First-principles data

We ran r2SCAN+rVV10 on an Al atom (in C2H6Al; bonded to 2 C, and to 2 O of the surface) of the adsorbed product of the step O-H* + AlMe3 → O-AlMe2* + CH4 on dried non-crystalline SiO2 with strained, surface-exposed Si and free OH at an areal density of 1.4 nm⁻² (coverage 0.69 per nm²) (remark: one small patch, and a learned potential made the glass; the surface is metastable, as it has a lower form; the product may have lower forms) and found that its shortest bond length Al-C is 1.95 Å, its longest bond length Al-C is 1.96 Å, its shortest bond length Al-O (to the surface) is 1.74 Å, its longest bond length Al-O (to the surface) is 2.19 Å and its height above the adsorbate-free surface's top heavy atom is -0.9 Å. We ran r2SCAN+rVV10 on an Al atom (bonded to 3 C, and to N of the surface) of intact adsorbed AlEt3 on Si(100)-(2×1):H,NH2 with one of each on every dimer and all NH2 along the same edge of the row (coverage 0.85 per nm²) and found that its shortest bond length Al-C is 1.99 Å, its longest bond length Al-C is 2.00 Å, its bond length Al-N (to the surface) is 2.05 Å and its height above the adsorbate-free surface's top heavy atom is 1.8 Å.